Computed values

## otherwise H-covered Si(110), reaction SiH4(g) → SiH3* + H* (dissociative adsorption) at two bonded surface atoms (bare Si and bare Si), 1.25 nm² cell
transition-state theory on HSE06-D3(BJ)//r²SCAN+rVV10 with a ωB97M-V cluster correction results
remark: r2SCAN+rVV10 missed its lab check on barriers
log10 of the gas-surface reaction rate in s⁻¹ per free site at a reactant gas pressure of 1 Torr and 400 °C: 1.4
log10 of the gas-surface reaction rate in s⁻¹ per free site at a reactant gas pressure of 1 Torr and 600 °C: 1.7
log10 of the gas-surface reaction rate in s⁻¹ per free site at a reactant gas pressure of 1 Torr and 800 °C: 2.0
log10 of the gas-surface reaction rate in s⁻¹ per free site at a reactant gas pressure of 1 Torr and 1000 °C: 2.1
log10 k (s⁻¹) for barrier crossing from the adsorbed state, 400 °C: 8.4
log10 k (s⁻¹) for barrier crossing from the adsorbed state, 600 °C: 9.2